r2SCAN+rVV10 with HSE06 band edges predicts that Ru<sub>5</sub>Si<sub>3</sub>(110) on top of SrH<sub>2</sub>(100) (remark: this method failed a lab check: a barrier's change between two metals on one substrate) has an n-type barrier height of 1.49 eV and a p-type barrier height of 2.72 eV. r2SCAN with HSE06 band edges gives the Y<sub>5</sub>Sn<sub>3</sub>/GaSb(001) interface (remark: this method failed its lab check) an n-type barrier height of 0.13 eV and a p-type barrier height of 0.41 eV. r2SCAN+rVV10 with HSE06 band edges gives YbSi<sub>2</sub>(11-20) on top of BPO<sub>4</sub>(100) (remark: this method failed a lab check: a barrier's change between two metals on one substrate) an n-type barrier height of 1.13 eV and a p-type barrier height of 8.51 eV. r2SCAN+rVV10 with HSE06 band edges predicts that a CoAl(110) coating on Al-terminated γ-LiAlO2-structured LiAlO<sub>2</sub>(101) has an n-type barrier height of 2.86 eV. r2SCAN with hybrid band edges gives the a-Si<sub>2</sub>Y<sub>2</sub>O<sub>7</sub>/1L-WSe<sub>2</sub> interface (remark: a learned potential made the glass; this method failed its lab check) a conduction band offset of the insulator with respect to the semiconductor of 1.952 eV and a valence band offset of the semiconductor with respect to the insulator of 3.581 eV. r2SCAN with HSE06 band edges predicts that the Ni<sub>2</sub>In<sub>3</sub>/β-Ga<sub>2</sub>O<sub>3</sub>(100) interface (remark: this method failed its lab check) has an n-type barrier height of 0.34 eV and a p-type barrier height of 3.85 eV. r2SCAN with hybrid band edges predicts that the a-La<sub>0.9</sub>Lu<sub>0.1</sub>O<sub>0.91</sub>N<sub>0.39</sub>/GaP interface (remark: a learned potential made the glass; this method failed its lab check) has a conduction band offset of the insulator with respect to the semiconductor of 0.329 eV and a valence band offset of the semiconductor with respect to the insulator of 0.557 eV. r2SCAN with HSE06 band edges gives In on GaN(10-10) (remark: this method failed its lab check) an n-type barrier height of 0.93 eV and a p-type barrier height of 2.22 eV. hybrid DFT (HSE06) predicts that Sn-for-Ge/Si substitution at the NiSi<sub>0.5</sub>Ge<sub>0.5</sub>(010)/Si<sub>0.5</sub>Ge<sub>0.5</sub>(001) heterointerface (1.62×10¹⁴ cm⁻²) (remark: an idealized interface; the same calculation in r2SCAN failed its lab check) has a Schottky barrier height for electrons of 0.69 eV and a Schottky barrier height to p-type material, φ<sub>Bp</sub> of 0.23 eV. r2SCAN+rVV10 with HSE06 band edges predicts that P42/mnm TaO2(100) on P63mc GaN(11-20) (remark: this method failed a lab check: a barrier's change between two metals on one substrate) has an n-type barrier height of 0.32 eV and a p-type barrier height of 2.88 eV. r2SCAN+rVV10 with HSE06 band edges gives 1L-WS<sub>2</sub>/As(01-12) (remark: this method failed a lab check: a barrier's change between two contacts, against spectra) an n-type barrier height of 0.633 eV and a p-type barrier height of 1.433 eV. r2SCAN with HSE06 band edges gives the Ti<sub>3</sub>AlC<sub>2</sub>/InGaP<sub>2</sub>(001) interface (remark: this method failed its lab check) an n-type barrier height of 0.59 eV and a p-type barrier height of 1.15 eV.